First-principles data

Cu<sub>15</sub>AuAl<sub>4</sub> (space group P4/mmm, No. 123) / r2SCAN / ε<sub>2</sub>^inter(0.5 eV): 73 / ε<sub>2</sub>^inter(0.75 eV): 25 / ε<sub>2</sub>^inter(1 eV): 14 / ε<sub>2</sub>^inter(1.25 eV): 14 / ε<sub>2</sub>^inter(1.5 eV): 7.2 / ε<sub>2</sub>^inter(2 eV): 3.7